Calculated properties

According to VASP (LDA), 30 nm Ge layer doped with 4×10²⁰ cm⁻³ P on a substrate doped with 1×10¹⁷ cm⁻³ Ga after annealing at 800 °C for 10 s has an active dopant at the surface of 7.38 10¹⁹ cm⁻³.